With DFT (r2SCAN), we obtain for tetragonal Ru2LuP2 [#139] a shear modulus of 108.6 GPa and a Young's modulus of 274 GPa.

Calculations on hexagonal AuEuP [#194] with DFT (r2SCAN) yield a shear modulus of 42 GPa and a Young's modulus of 107 GPa.

With DFT (r2SCAN), we obtain for Hf2BeB3 [P63/mmc] a shear modulus of 210.4 GPa and a Young's modulus of 480 GPa.

With DFT (r2SCAN), we obtain for hexagonal Ni4LaB [#191] a shear modulus of 71 GPa and a Young's modulus of 185 GPa.

Calculations on triclinic NaH2IO5 [#2] with r2SCAN+rVV10 yield a shear modulus of 18 GPa and a Young's modulus of 45 GPa.

With DFT (r2SCAN), we obtain for hexagonal SnZnYb [#186] a shear modulus of 42.8 GPa and a Young's modulus of 103 GPa.

Calculations on cubic ReV6Sb [#200] with DFT (r2SCAN) yield a shear modulus of 86 GPa and a Young's modulus of 227 GPa.

With DFT (r2SCAN), we obtain for C40 Sn2Hf a shear modulus of 61 GPa and a Young's modulus of 153 GPa.